{"formula": "rhombohedral ZnCd4S4Se", "sg": "R3m", "xc": "Stillinger-Weber (force field)", "bulk modulus [GPa]": 64}
{"formula": "rhombohedral BiMg2SbO6", "sg": "R-3", "xc": "PBEsol+U+D3(BJ)", "bulk modulus [GPa]": 151}
{"formula": "orthorhombic ZnInPt2", "sg": "Pmmm", "xc": "PET-OMAD-S (machine-learned potential)", "bulk modulus [GPa]": 170}
{"formula": "tetragonal PdNiPt4Fe6", "sg": "I4/mmm", "xc": "EAM (force field)", "bulk modulus [GPa]": 179}